Calculated properties

## orthorhombic Sr3Pd3In8 [Immm]
DFT (r2SCAN) results
calculated band gap: 0.00 eV

## monoclinic Sr2BiPuO6 [C2/m]
r2SCAN+U results
calculated band gap: 1.59 eV

## rhombohedral CoCrO3 [R-3]
hybrid DFT (HSE06) results
calculated band gap: 3.84 eV

## tetragonal Ba4Fe3O10 [I4/mmm]
hybrid DFT (HSE06) results
calculated band gap: 0.00 eV

## monoclinic TlFe2Cl8 [C2/m]
hybrid DFT (HSE06) results
calculated band gap: 1.09 eV

## rhombohedral Li8CeO6 [R-3]
hybrid DFT (HSE06) results
calculated band gap: 4.59 eV

## monoclinic TlAlP2S7 [C2]
hybrid DFT (HSE06) results
calculated band gap: 3.19 eV

## orthorhombic TlCuNpSe3 [Cmcm]
hybrid DFT (HSE06) results
calculated band gap: 1.42 eV